Relaxed structures from a DFT study of these cases:
- methoxo(methyl)bis(methylcyclopentadienyl)hafnium adsorbed on bare C54-TiSi2(001)
- the reaction Hf(MeCp)2Me(OMe) → C14H19HfO* + H* (by C-H scission; Hf(MeCp)2Me(OMe) = methoxo(methyl)bis(methylcyclopentadienyl)hafnium) on bare C54-TiSi2(001)
- the reaction Hf(MeCp)2Me(OMe) → Hf(MeCp)2Me* + OMe* (Hf(MeCp)2Me(OMe) = methoxo(methyl)bis(methylcyclopentadienyl)hafnium) on bare C54-TiSi2(001)
- the reaction Hf(MeCp)2Me(OMe) → Hf(MeCp)2(OMe)* + Me* (Hf(MeCp)2Me(OMe) = methoxo(methyl)bis(methylcyclopentadienyl)hafnium) on bare C54-TiSi2(001)

They can include metastable forms and reference structures, such as a clean host or a free molecule. Learned potentials proposed many of the starting structures, and made any amorphous part.

A slab (C14H20HfOSi64Ti32), relaxed in r2SCAN+rVV10 with the first 48 atoms held:
132
Lattice="12.5473 0 0 -1.763 12.492 0 0 0 30" pbc="T T F"
Si 4.962 0.254 6
Ti 2.242 0.781 6
Si 12.07 1.307 6
Si 9.447 1.816 6
Ti 6.727 2.342 6
Si 4.008 2.869 6
Si 1.384 3.377 6
Ti 11.212 3.904 6
Si 8.493 4.43 6
Si 5.869 4.939 6
Ti 3.15 5.465 6
Si 0.43 5.992 6
Si 10.354 6.5 6
Ti 7.634 7.027 6
Si 4.915 7.553 6
Si 2.292 8.062 6
Ti -0.428 8.588 6
Si 9.4 9.115 6
Si 6.776 9.623 6
Ti 4.057 10.15 6
Si 1.338 10.676 6
Si -1.286 11.184 6
Ti 8.542 11.711 6
Si 5.822 12.238 6
Ti 0 0 8.127
Si 9.828 0.527 8.127
Si 7.204 1.035 8.127
Ti 4.485 1.562 8.127
Si 1.765 2.088 8.127
Si 11.689 2.596 8.127
Ti 8.97 3.123 8.127
Si 6.25 3.65 8.127
Si 3.627 4.158 8.127
Ti 0.907 4.684 8.127
Si 10.735 5.211 8.127
Si 8.112 5.719 8.127
Ti 5.392 6.246 8.127
Si 2.673 6.773 8.127
Si 0.049 7.281 8.127
Ti 9.877 7.808 8.127
Si 7.158 8.334 8.127
Si 4.534 8.842 8.127
Ti 1.814 9.369 8.127
Si -0.905 9.896 8.127
Si 9.019 10.404 8.127
Ti 6.299 10.93 8.127
Si 3.58 11.457 8.127
Si 0.956 11.965 8.127
Si 3.558 0.496 10.248
Ti 7.181 4.685 10.247
Ti 3.606 7.808 10.246
Ti 0.024 10.93 10.247
Ti 6.265 -0.001 10.345
Si 0.936 1.015 10.344
Ti 10.751 1.558 10.264
Si 8.029 2.128 10.315
Si 5.403 2.62 10.259
Ti 2.709 3.122 10.341
Si 0.006 3.591 10.288
Si 9.918 4.113 10.278
Si 4.449 5.259 10.286
Si 1.808 5.751 10.254
Ti -0.876 6.246 10.315
Si 8.961 6.749 10.257
Si 6.34 7.235 10.289
Si 0.87 8.38 10.286
Si 10.796 8.863 10.257
Ti 8.087 9.364 10.32
Si 5.389 9.865 10.259
Si 2.763 10.353 10.287
Si 9.84 11.496 10.275
Si 7.198 12.009 10.272
Si 11.24 0.293 12.405
Si 5.769 1.512 12.397
Si 3.227 1.606 12.356
Si 10.342 2.831 12.417
Ti 4.88 3.948 12.376
Si 2.211 4.661 12.37
Si -0.349 4.787 12.359
Ti 9.505 5.433 12.371
Ti 1.282 7.065 12.392
Si 11.131 7.723 12.385
Si 8.609 7.876 12.389
Ti 5.929 8.551 12.393
Si 0.47 9.701 12.436
Ti 10.26 10.175 12.373
Si 7.577 10.842 12.362
Si 5.03 10.98 12.385
Ti 2.339 11.669 12.382
Ti 8.459 0.813 12.484
Si 7.631 3.513 12.452
Si 6.764 5.893 12.454
Si 4.048 6.631 12.468
Si 3.165 8.999 12.46
Si -0.408 12.092 12.468
Ti 0.396 2.269 12.65
H 9.077 0.066 14.429
H 8.554 1.84 14.358
O 0.425 2.247 14.664
H 10.326 4.752 14.774
H 9.337 11.144 14.822
H 2.252 3.191 14.922
C 9.019 1.036 14.959
H 0.638 4.89 15.243
H 2.235 1.455 15.294
C 1.658 2.383 15.362
H -0.751 12.049 15.405
Hf 11.139 1.681 15.703
C 10.421 4.181 15.686
C 9.637 11.668 15.72
H 8.307 0.865 15.774
H 8.394 3.329 15.98
C -1.624 12.148 16.036
C 9.406 3.442 16.331
C 0.252 4.995 16.259
H 1.476 2.616 16.412
H -0.014 6.047 16.393
C 11.589 4.155 16.484
C 8.774 11.985 16.798
H 7.729 11.735 16.866
H 1.049 4.763 16.965
C 0.088 0.29 17.3
C 9.956 2.891 17.502
H 2.18 0.705 17.566
C 11.313 3.32 17.588
C 11.293 0.187 17.758
C 1.253 0.715 18.136
H 9.431 2.278 18.218
H 11.995 3.112 18.4
H 1.133 1.71 18.57
H 10.936 0.544 18.712
H 1.374 0.017 18.969

A slab (C14H20HfOSi64Ti32), relaxed in r2SCAN+rVV10 with the first 48 atoms held:
132
Lattice="12.5473 0 0 -1.763 12.492 0 0 0 30" pbc="T T F"
Si 4.962 0.254 6
Ti 2.242 0.781 6
Si 12.07 1.307 6
Si 9.447 1.816 6
Ti 6.727 2.342 6
Si 4.008 2.869 6
Si 1.384 3.377 6
Ti 11.212 3.904 6
Si 8.493 4.43 6
Si 5.869 4.939 6
Ti 3.15 5.465 6
Si 0.43 5.992 6
Si 10.354 6.5 6
Ti 7.634 7.027 6
Si 4.915 7.553 6
Si 2.292 8.062 6
Ti -0.428 8.588 6
Si 9.4 9.115 6
Si 6.776 9.623 6
Ti 4.057 10.15 6
Si 1.338 10.676 6
Si -1.286 11.184 6
Ti 8.542 11.711 6
Si 5.822 12.238 6
Ti 0 0 8.127
Si 9.828 0.527 8.127
Si 7.204 1.035 8.127
Ti 4.485 1.562 8.127
Si 1.765 2.088 8.127
Si 11.689 2.596 8.127
Ti 8.97 3.123 8.127
Si 6.25 3.65 8.127
Si 3.627 4.158 8.127
Ti 0.907 4.684 8.127
Si 10.735 5.211 8.127
Si 8.112 5.719 8.127
Ti 5.392 6.246 8.127
Si 2.673 6.773 8.127
Si 0.049 7.281 8.127
Ti 9.877 7.808 8.127
Si 7.158 8.334 8.127
Si 4.534 8.842 8.127
Ti 1.814 9.369 8.127
Si -0.905 9.896 8.127
Si 9.019 10.404 8.127
Ti 6.299 10.93 8.127
Si 3.58 11.457 8.127
Si 0.956 11.965 8.127
Si 8.07 2.049 10.235
Si 6.304 7.32 10.239
Si 10.815 8.85 10.237
Ti 4.527 12.484 10.242
Si 3.547 0.534 10.258
Si 0.933 1.03 10.298
Ti 10.753 1.552 10.3
Si 5.427 2.541 10.287
Ti 2.706 3.127 10.307
Si -0.008 3.652 10.334
Si 9.872 4.185 10.266
Ti 7.17 4.685 10.323
Si 4.471 5.206 10.256
Ti -0.88 6.246 10.311
Si 8.948 6.809 10.325
Ti 3.606 7.815 10.303
Si 0.878 8.347 10.331
Ti 8.077 9.37 10.25
Si 5.346 9.933 10.278
Si 2.739 10.43 10.261
Ti 0.025 10.939 10.254
Si 9.862 11.435 10.251
Si 7.252 11.924 10.277
Si 1.832 5.708 10.36
Si 11.27 0.088 12.348
Si 3.257 1.749 12.345
Si 10.231 3.016 12.332
Si 7.677 3.158 12.324
Si 6.673 6.205 12.335
Si 11.038 7.651 12.301
Ti 8.584 0.75 12.381
Si 5.878 1.21 12.439
Ti 5.04 3.895 12.384
Si -0.429 4.878 12.445
Si 4.127 6.367 12.357
Ti 5.786 8.628 12.385
Si 3.076 9.263 12.36
Si 0.478 9.687 12.418
Ti 10.341 10.13 12.396
Si 7.628 10.609 12.426
Si 4.98 11.26 12.427
Ti 2.26 11.738 12.416
Si -0.444 12.239 12.398
Ti 0.439 2.337 12.536
Si 2.342 4.434 12.518
Ti 9.368 5.455 12.51
Si 8.486 8.167 12.474
Ti 1.341 7.015 12.592
H 0.29 7.62 14.341
O 0.351 2.528 14.525
H 4.702 2.951 14.488
H 5.003 4.765 14.487
H 8.309 5.487 14.638
H 2.054 7.567 14.62
C 1.111 6.998 14.758
H 8.85 1.972 14.905
Hf 1.037 4.542 14.852
C 9.291 5.134 14.965
H 10.462 7.014 14.961
H 0.604 0.563 15.12
C 4.722 3.878 15.082
C 10.408 5.955 15.166
H 11.502 1.209 15.28
C 0.017 1.447 15.387
H 7.567 2.979 15.544
C 9.521 3.881 15.64
C 8.612 2.705 15.697
H 5.524 3.752 15.815
C 3.423 4.106 15.777
H 0.932 7.059 15.828
C 11.38 5.215 15.92
H 2.627 2.054 16.064
H 3.453 6.303 16.098
C 10.756 3.962 16.245
C 2.564 3.107 16.297
C 2.994 5.347 16.307
H 0.218 1.706 16.426
H -0.535 5.739 16.629
H 8.699 2.182 16.651
H 11.179 3.19 16.872
C 1.633 3.726 17.164
C 1.906 5.11 17.173
H 0.858 3.238 17.735
H 1.378 5.855 17.75

A slab (C14H20HfOSi64Ti32), relaxed in r2SCAN+rVV10 with the first 48 atoms held:
132
Lattice="12.5473 0 0 -1.763 12.492 0 0 0 30" pbc="T T F"
Si 4.962 0.254 6
Ti 2.242 0.781 6
Si 12.07 1.307 6
Si 9.447 1.816 6
Ti 6.727 2.342 6
Si 4.008 2.869 6
Si 1.384 3.377 6
Ti 11.212 3.904 6
Si 8.493 4.43 6
Si 5.869 4.939 6
Ti 3.15 5.465 6
Si 0.43 5.992 6
Si 10.354 6.5 6
Ti 7.634 7.027 6
Si 4.915 7.553 6
Si 2.292 8.062 6
Ti -0.428 8.588 6
Si 9.4 9.115 6
Si 6.776 9.623 6
Ti 4.057 10.15 6
Si 1.338 10.676 6
Si -1.286 11.184 6
Ti 8.542 11.711 6
Si 5.822 12.238 6
Ti 0 0 8.127
Si 9.828 0.527 8.127
Si 7.204 1.035 8.127
Ti 4.485 1.562 8.127
Si 1.765 2.088 8.127
Si 11.689 2.596 8.127
Ti 8.97 3.123 8.127
Si 6.25 3.65 8.127
Si 3.627 4.158 8.127
Ti 0.907 4.684 8.127
Si 10.735 5.211 8.127
Si 8.112 5.719 8.127
Ti 5.392 6.246 8.127
Si 2.673 6.773 8.127
Si 0.049 7.281 8.127
Ti 9.877 7.808 8.127
Si 7.158 8.334 8.127
Si 4.534 8.842 8.127
Ti 1.814 9.369 8.127
Si -0.905 9.896 8.127
Si 9.019 10.404 8.127
Ti 6.299 10.93 8.127
Si 3.58 11.457 8.127
Si 0.956 11.965 8.127
Si 9.894 4.191 10.247
Ti -0.88 6.25 10.236
Ti 8.085 9.366 10.247
Si 9.892 11.415 10.245
Ti 4.518 12.486 10.233
Si 3.538 0.563 10.288
Si 0.91 1.09 10.293
Ti 10.746 1.559 10.343
Si 8.053 2.071 10.255
Si 5.424 2.559 10.297
Ti 2.702 3.125 10.267
Si -0.026 3.667 10.341
Ti 7.191 4.686 10.342
Si 4.496 5.163 10.278
Si 1.853 5.677 10.277
Si 8.927 6.824 10.285
Si 6.305 7.307 10.261
Ti 3.602 7.81 10.336
Si 0.898 8.319 10.256
Si 10.823 8.794 10.283
Si 5.345 9.937 10.286
Si 2.723 10.444 10.273
Ti 0.014 10.938 10.323
Si 7.241 11.915 10.282
Ti 8.587 0.749 12.364
Si 5.864 1.218 12.385
Si 3.109 1.847 12.41
Si 10.24 3.088 12.353
Si 7.706 3.186 12.394
Si 2.206 4.38 12.427
Si -0.444 5.092 12.441
Ti 9.349 5.508 12.38
Si 6.649 6.189 12.392
Si 4.105 6.297 12.385
Ti 1.435 7.006 12.368
Si 11.221 7.467 12.431
Ti 5.754 8.618 12.391
Si 3.08 9.314 12.396
Si 0.548 9.453 12.379
Ti 10.405 10.099 12.388
Si 4.987 11.277 12.428
Ti 2.213 11.778 12.43
Si -0.55 12.389 12.377
Si 9.439 12.475 12.356
Ti 5.018 3.842 12.476
Si 8.516 8.169 12.459
Si 7.634 10.522 12.485
Ti 0.497 2.427 12.658
H 4.345 4.432 14.396
H 4.643 0.038 14.467
H 4.868 2.671 14.502
H 1.361 11.487 14.527
O 0.408 2.441 14.679
H 1.081 5.872 14.662
H 10.902 2.332 14.937
C 4.388 3.516 15.018
C 2.121 12.04 15.105
H 11.77 0.803 15.16
C 11.817 1.883 15.333
H 11.275 4.563 15.393
C 1.413 5.457 15.603
Hf 2.227 3.023 15.735
H 3.581 5.926 15.699
H 2.664 11.287 15.682
H 5.057 3.794 15.841
H -0.676 12.433 15.808
C 3.207 0.514 16.012
C 2.709 5.486 16.156
C 1.84 0.508 16.337
H 11.86 2.073 16.407
C 11.593 4.813 16.406
C 0.532 4.837 16.525
H 11.201 5.81 16.626
C 3.858 1.383 16.929
H 4.917 1.593 16.947
H 11.134 4.115 17.107
C 2.658 4.831 17.401
C 1.635 1.349 17.455
C 1.312 4.431 17.626
C 2.901 1.865 17.837
H 0.704 1.5 17.978
H 3.493 4.682 18.068
H 0.937 3.936 18.51
H 3.095 2.499 18.686

A slab (C14H20HfOSi64Ti32), relaxed in r2SCAN+rVV10 with the first 48 atoms held:
132
Lattice="12.5473 0 0 -1.763 12.492 0 0 0 30" pbc="T T F"
Si 4.962 0.254 6
Ti 2.242 0.781 6
Si 12.07 1.307 6
Si 9.447 1.816 6
Ti 6.727 2.342 6
Si 4.008 2.869 6
Si 1.384 3.377 6
Ti 11.212 3.904 6
Si 8.493 4.43 6
Si 5.869 4.939 6
Ti 3.15 5.465 6
Si 0.43 5.992 6
Si 10.354 6.5 6
Ti 7.634 7.027 6
Si 4.915 7.553 6
Si 2.292 8.062 6
Ti -0.428 8.588 6
Si 9.4 9.115 6
Si 6.776 9.623 6
Ti 4.057 10.15 6
Si 1.338 10.676 6
Si -1.286 11.184 6
Ti 8.542 11.711 6
Si 5.822 12.238 6
Ti 0 0 8.127
Si 9.828 0.527 8.127
Si 7.204 1.035 8.127
Ti 4.485 1.562 8.127
Si 1.765 2.088 8.127
Si 11.689 2.596 8.127
Ti 8.97 3.123 8.127
Si 6.25 3.65 8.127
Si 3.627 4.158 8.127
Ti 0.907 4.684 8.127
Si 10.735 5.211 8.127
Si 8.112 5.719 8.127
Ti 5.392 6.246 8.127
Si 2.673 6.773 8.127
Si 0.049 7.281 8.127
Ti 9.877 7.808 8.127
Si 7.158 8.334 8.127
Si 4.534 8.842 8.127
Ti 1.814 9.369 8.127
Si -0.905 9.896 8.127
Si 9.019 10.404 8.127
Ti 6.299 10.93 8.127
Si 3.58 11.457 8.127
Si 0.956 11.965 8.127
Si 3.536 0.554 10.247
Ti 2.694 3.112 10.245
Si 9.922 4.145 10.236
Ti 7.182 4.691 10.249
Ti -0.856 6.234 10.216
Si 8.937 6.789 10.242
Si 2.741 10.397 10.243
Si 7.101 12.043 10.226
Ti 6.262 0.002 10.252
Si 0.883 1.106 10.327
Ti 10.745 1.557 10.323
Si 8.014 2.146 10.258
Si 5.416 2.554 10.284
Si -0.01 3.645 10.324
Si 4.49 5.133 10.254
Si 1.876 5.692 10.296
Si 6.345 7.261 10.305
Ti 3.649 7.78 10.324
Si 0.929 8.277 10.274
Si 10.834 8.767 10.296
Ti 0.03 10.914 10.333
Si 9.976 11.409 10.254
Ti 8.082 9.397 10.393
Si 5.367 9.947 10.353
Si 8.547 11.841 12.102
Si 3.135 1.722 12.338
Si 10.231 2.994 12.331
Ti 9.472 5.462 12.344
Si 4.204 6.258 12.342
Ti 2.096 11.676 12.336
Ti 8.312 0.886 12.383
Si 7.724 3.479 12.418
Ti 5.004 3.791 12.427
Si 2.306 4.41 12.386
Si -0.43 5.017 12.367
Si 6.774 5.976 12.441
Si 11.334 7.451 12.433
Si 8.845 7.895 12.415
Ti 5.748 8.549 12.408
Si 3.126 9.313 12.367
Si 0.59 9.416 12.374
Ti 10.445 10.084 12.423
Si -0.697 12.387 12.38
Si 5.619 1.103 12.456
Ti 1.464 6.975 12.479
Si 4.833 11.287 12.541
Ti 0.542 2.519 12.645
Si 7.865 9.833 13.193
H 4.427 4.794 14.513
H 2.647 6.057 14.579
H 0.893 6.574 14.578
H 11.718 0.804 14.686
O 0.313 2.542 14.69
H 4.975 3.063 14.666
H 10.7 5.488 14.92
H 10.162 2.552 15.047
C 4.669 3.974 15.208
C 1.732 6.153 15.172
H 0.81 0.626 15.331
C -0.057 1.289 15.287
H 2.919 1.63 15.455
H 5.542 4.31 15.771
C 11.124 5.183 15.866
H 1.938 6.895 15.95
Hf 0.937 4.141 15.957
C 9.962 2.887 16.068
H 8.951 3.302 16.064
C 3.542 3.642 16.128
C 2.84 2.423 16.186
H 12.107 1.452 16.296
C 10.922 3.938 16.508
H -0.341 7.018 16.49
H 9.97 2.022 16.731
C -0.622 5.998 16.695
C 3.135 4.421 17.245
C 2.025 2.426 17.344
H 3.5 5.41 17.483
H 1.406 1.614 17.69
C 11.684 3.957 17.697
C -0.259 5.244 17.823
C 2.237 3.656 18.014
H 11.734 3.157 18.422
H 0.334 5.596 18.651
H 1.801 3.942 18.956

A slab (C14H20HfOSi64Ti32), relaxed in r2SCAN+rVV10 with the first 48 atoms held:
132
Lattice="12.5473 0 0 -1.763 12.492 0 0 0 30" pbc="T T F"
Si 4.962 0.254 6
Ti 2.242 0.781 6
Si 12.07 1.307 6
Si 9.447 1.816 6
Ti 6.727 2.342 6
Si 4.008 2.869 6
Si 1.384 3.377 6
Ti 11.212 3.904 6
Si 8.493 4.43 6
Si 5.869 4.939 6
Ti 3.15 5.465 6
Si 0.43 5.992 6
Si 10.354 6.5 6
Ti 7.634 7.027 6
Si 4.915 7.553 6
Si 2.292 8.062 6
Ti -0.428 8.588 6
Si 9.4 9.115 6
Si 6.776 9.623 6
Ti 4.057 10.15 6
Si 1.338 10.676 6
Si -1.286 11.184 6
Ti 8.542 11.711 6
Si 5.822 12.238 6
Ti 0 0 8.127
Si 9.828 0.527 8.127
Si 7.204 1.035 8.127
Ti 4.485 1.562 8.127
Si 1.765 2.088 8.127
Si 11.689 2.596 8.127
Ti 8.97 3.123 8.127
Si 6.25 3.65 8.127
Si 3.627 4.158 8.127
Ti 0.907 4.684 8.127
Si 10.735 5.211 8.127
Si 8.112 5.719 8.127
Ti 5.392 6.246 8.127
Si 2.673 6.773 8.127
Si 0.049 7.281 8.127
Ti 9.877 7.808 8.127
Si 7.158 8.334 8.127
Si 4.534 8.842 8.127
Ti 1.814 9.369 8.127
Si -0.905 9.896 8.127
Si 9.019 10.404 8.127
Ti 6.299 10.93 8.127
Si 3.58 11.457 8.127
Si 0.956 11.965 8.127
Ti 6.275 0.001 10.247
Ti 2.701 3.126 10.238
Si 9.882 4.197 10.25
Ti 8.082 9.367 10.235
Si 3.534 0.58 10.282
Si 0.893 1.097 10.271
Ti 10.752 1.563 10.337
Si 8.064 2.047 10.275
Si 5.441 2.542 10.284
Si -0.032 3.688 10.328
Ti 7.18 4.684 10.343
Si 4.481 5.181 10.256
Si 1.855 5.667 10.288
Ti -0.88 6.248 10.252
Si 8.929 6.825 10.286
Si 6.302 7.313 10.258
Ti 3.603 7.809 10.349
Si 0.902 8.3 10.262
Si 10.819 8.796 10.306
Si 5.347 9.948 10.284
Si 2.723 10.437 10.26
Ti 0.03 10.927 10.33
Si 9.89 11.405 10.252
Si 7.241 11.922 10.304
Si 11.254 0.019 12.333
Si -0.52 12.419 12.343
Ti 8.592 0.733 12.437
Si 3.195 1.953 12.435
Si 10.235 3.098 12.353
Si 7.716 3.18 12.403
Ti 5.059 3.875 12.378
Si 2.301 4.334 12.445
Ti 9.336 5.516 12.385
Si 6.651 6.203 12.394
Si 4.139 6.285 12.393
Ti 1.443 6.975 12.386
Si 8.487 8.161 12.441
Ti 5.736 8.625 12.377
Si 3.053 9.333 12.403
Si 0.539 9.408 12.391
Ti 10.389 10.107 12.429
Si 7.616 10.527 12.438
Ti 2.156 11.755 12.377
Si 5.801 1.176 12.459
Ti 0.417 2.385 12.506
Si -0.478 5.088 12.487
Si 11.239 7.442 12.475
Si 4.915 11.295 12.458
H 11.842 1.97 14.346
H 9.518 0.148 14.547
H 1.094 1.727 14.629
H -1.328 10.581 14.688
H 8.029 1.15 14.843
H 9.475 10.089 14.794
C 0.163 2.18 14.995
H 0.278 3.254 15.146
H 2.964 0.552 15.183
C 8.797 0.511 15.305
C 10.318 10.555 15.335
H 10.097 3.161 15.423
H 0.67 11.384 15.51
H 6.527 12.117 15.684
O 9.976 11.831 15.76
C 1.071 12.292 15.967
H 10.562 9.89 16.172
C 10.082 2.537 16.306
H 2.068 12.052 16.35
C 9.506 1.251 16.389
Hf 12.038 0.957 16.786
H 2.284 2.503 16.982
C 1.965 0.304 17.071
C 1.824 1.658 17.474
C 10.609 2.882 17.576
C 9.712 0.785 17.713
H 11.107 3.808 17.822
H -0.676 10.941 17.918
C -0.562 12.015 17.966
H 7.626 12.318 18.094
C 10.367 1.803 18.451
C 0.996 1.706 18.616
C 0.595 0.379 18.916
H 0.707 2.595 19.155
H 10.634 1.756 19.495
H 12.512 0.07 19.735

A slab (C14H20HfOSi64Ti32), relaxed in r2SCAN+rVV10 with the first 48 atoms held:
132
Lattice="12.5473 0 0 -1.763 12.492 0 0 0 30" pbc="T T F"
Si 4.962 0.254 6
Ti 2.242 0.781 6
Si 12.07 1.307 6
Si 9.447 1.816 6
Ti 6.727 2.342 6
Si 4.008 2.869 6
Si 1.384 3.377 6
Ti 11.212 3.904 6
Si 8.493 4.43 6
Si 5.869 4.939 6
Ti 3.15 5.465 6
Si 0.43 5.992 6
Si 10.354 6.5 6
Ti 7.634 7.027 6
Si 4.915 7.553 6
Si 2.292 8.062 6
Ti -0.428 8.588 6
Si 9.4 9.115 6
Si 6.776 9.623 6
Ti 4.057 10.15 6
Si 1.338 10.676 6
Si -1.286 11.184 6
Ti 8.542 11.711 6
Si 5.822 12.238 6
Ti 0 0 8.127
Si 9.828 0.527 8.127
Si 7.204 1.035 8.127
Ti 4.485 1.562 8.127
Si 1.765 2.088 8.127
Si 11.689 2.596 8.127
Ti 8.97 3.123 8.127
Si 6.25 3.65 8.127
Si 3.627 4.158 8.127
Ti 0.907 4.684 8.127
Si 10.735 5.211 8.127
Si 8.112 5.719 8.127
Ti 5.392 6.246 8.127
Si 2.673 6.773 8.127
Si 0.049 7.281 8.127
Ti 9.877 7.808 8.127
Si 7.158 8.334 8.127
Si 4.534 8.842 8.127
Ti 1.814 9.369 8.127
Si -0.905 9.896 8.127
Si 9.019 10.404 8.127
Ti 6.299 10.93 8.127
Si 3.58 11.457 8.127
Si 0.956 11.965 8.127
Ti 2.699 3.128 10.247
Ti -0.869 6.247 10.232
Ti 8.095 9.36 10.246
Si 9.884 11.407 10.234
Ti 4.505 12.489 10.242
Si 3.526 0.583 10.289
Si 0.902 1.081 10.275
Si 8.069 2.054 10.261
Si 5.42 2.548 10.294
Si -0.052 3.692 10.309
Si 9.873 4.25 10.279
Ti 7.17 4.682 10.321
Si 4.485 5.178 10.256
Si 1.855 5.662 10.277
Si 6.325 7.302 10.254
Si 0.907 8.316 10.258
Si 10.824 8.795 10.281
Si 5.357 9.942 10.284
Si 2.726 10.444 10.256
Ti 0.027 10.936 10.337
Si 7.241 11.909 10.297
Ti 10.745 1.574 10.361
Si 8.949 6.781 10.351
Ti 3.604 7.808 10.352
Si 11.304 0.004 12.317
Si 10.059 3.069 12.337
Ti 1.496 7.009 12.347
Ti 8.582 0.734 12.401
Si 7.533 3.119 12.383
Ti 4.984 3.86 12.386
Si -0.378 5.068 12.407
Si 6.685 6.184 12.364
Si 4.163 6.292 12.398
Si 11.266 7.5 12.399
Ti 5.76 8.619 12.378
Si 3.067 9.344 12.394
Si 0.557 9.43 12.405
Ti 10.413 10.103 12.383
Si 4.943 11.269 12.439
Ti 2.179 11.765 12.387
Si -0.477 12.443 12.399
Si 5.837 1.133 12.487
Si 3.087 1.953 12.472
Ti 0.342 2.383 12.466
Si 2.221 4.324 12.455
Si 8.509 8.215 12.474
Si 7.65 10.567 12.457
Ti 9.461 5.523 12.649
H 9.869 0.842 14.316
H 11.572 1.92 14.364
H 0.309 3.23 14.475
H 8.073 0.787 14.648
O 9.384 5.429 14.742
H 0.389 6.213 14.929
H 8.208 7.127 14.942
C 12.09 2.64 15.013
C 9.083 0.809 15.093
H 10.489 7.822 15.172
H 7.545 3.287 15.437
H 7.403 5.6 15.361
C 8.347 6.152 15.414
H 7.456 12.341 15.593
H 0.093 2.047 15.75
Hf 10.622 4.162 15.927
C -0.015 5.889 15.876
C 9.184 1.938 16.057
C 8.318 3.043 16.153
C 10.862 7.832 16.199
H -0.93 8.621 16.254
H 1.246 4.128 16.371
H 8.611 6.314 16.461
C 0.432 4.784 16.634
C 11.482 6.53 16.575
H 10.045 8.102 16.868
C 10.06 1.985 17.176
C 8.629 3.756 17.338
H 10.843 1.271 17.386
H 8.105 4.616 17.722
C 11.23 5.763 17.735
C -0.374 4.693 17.781
C 9.69 3.077 17.982
H 10.493 5.995 18.491
H -0.272 3.962 18.566
H 10.127 3.347 18.928

A slab (C14H20HfOSi64Ti32, net moment 0.9 μB), relaxed in r2SCAN+rVV10 with the first 48 atoms held:
132
Lattice="12.5473 0 0 -1.763 12.492 0 0 0 30" pbc="T T F"
Si 4.962 0.254 6
Ti 2.242 0.781 6
Si 12.07 1.307 6
Si 9.447 1.816 6
Ti 6.727 2.342 6
Si 4.008 2.869 6
Si 1.384 3.377 6
Ti 11.212 3.904 6
Si 8.493 4.43 6
Si 5.869 4.939 6
Ti 3.15 5.465 6
Si 0.43 5.992 6
Si 10.354 6.5 6
Ti 7.634 7.027 6
Si 4.915 7.553 6
Si 2.292 8.062 6
Ti -0.428 8.588 6
Si 9.4 9.115 6
Si 6.776 9.623 6
Ti 4.057 10.15 6
Si 1.338 10.676 6
Si -1.286 11.184 6
Ti 8.542 11.711 6
Si 5.822 12.238 6
Ti 0 0 8.127
Si 9.828 0.527 8.127
Si 7.204 1.035 8.127
Ti 4.485 1.562 8.127
Si 1.765 2.088 8.127
Si 11.689 2.596 8.127
Ti 8.97 3.123 8.127
Si 6.25 3.65 8.127
Si 3.627 4.158 8.127
Ti 0.907 4.684 8.127
Si 10.735 5.211 8.127
Si 8.112 5.719 8.127
Ti 5.392 6.246 8.127
Si 2.673 6.773 8.127
Si 0.049 7.281 8.127
Ti 9.877 7.808 8.127
Si 7.158 8.334 8.127
Si 4.534 8.842 8.127
Ti 1.814 9.369 8.127
Si -0.905 9.896 8.127
Si 9.019 10.404 8.127
Ti 6.299 10.93 8.127
Si 3.58 11.457 8.127
Si 0.956 11.965 8.127
Si 9.9 4.117 10.249
Si 5.359 9.907 10.23
Ti 0.019 10.92 10.249
Ti 6.262 0.012 10.303
Si 3.557 0.522 10.347
Si 0.954 1.004 10.271
Ti 10.777 1.555 10.262
Si 8.065 2.052 10.251
Si 5.419 2.58 10.337
Ti 2.699 3.112 10.3
Si -0.002 3.618 10.256
Ti 7.188 4.711 10.347
Si 4.449 5.243 10.299
Si 1.815 5.724 10.255
Ti 11.656 6.246 10.327
Si 8.948 6.781 10.258
Si 6.308 7.291 10.268
Ti 3.582 7.824 10.251
Si 0.872 8.36 10.284
Si 10.806 8.859 10.254
Ti 8.082 9.366 10.292
Si 2.733 10.414 10.326
Si 9.84 11.461 10.251
Si 7.21 11.987 10.279
Si 11.256 0.19 12.337
Si 7.736 3.219 12.291
Si 2.242 4.559 12.334
Ti 9.493 5.458 12.314
Si 7.6 10.767 12.343
Si 5.019 11.073 12.296
Ti 0.435 2.275 12.419
Si 10.302 2.94 12.371
Ti 4.948 3.951 12.441
Si -0.334 4.77 12.367
Si 4.143 6.614 12.407
Ti 1.319 7.023 12.388
Si 11.09 7.718 12.38
Si 8.525 7.904 12.414
Ti 5.871 8.633 12.366
Si 3.148 9.064 12.433
Si 0.481 9.586 12.396
Ti 10.281 10.168 12.385
Si -0.462 12.218 12.362
Ti 8.549 0.781 12.54
Si 5.83 1.412 12.517
Si 3.203 1.871 12.482
Si 6.65 6.074 12.585
Ti 2.284 11.749 12.581
C 6.424 5.276 14.347
H 5.761 4.365 14.413
H 0.696 1.276 14.466
H 0.614 3.11 14.518
O 2.255 11.904 14.597
H 9.5 0.22 14.72
Hf 4.407 1.446 14.804
H 7.359 4.917 14.791
C 8.516 0.613 14.974
H 5.962 6.014 15.009
C 0.807 2.184 15.087
H 8.893 2.812 15.085
H 2.877 4.286 15.17
H 4.785 10.375 15.163
H 6.552 10.371 15.188
C 8.232 1.98 15.269
H 2.348 9.956 15.259
C 5.688 12.314 15.465
H 0.825 10.801 15.599
C 5.665 10.832 15.628
C 1.912 10.913 15.555
C 2.148 2.258 15.736
C 3.017 3.381 15.743
H 0.007 2.128 15.829
C 7 2.041 15.909
C 6.49 0.7 16.017
H 6.584 2.931 16.353
H 2.294 11.193 16.542
C 2.671 1.317 16.66
C 4.049 3.137 16.671
H 5.643 10.569 16.69
H 5.781 0.355 16.76
H 2.218 0.368 16.905
H 4.836 3.83 16.924
C 3.834 1.861 17.248
H 4.432 1.407 18.022
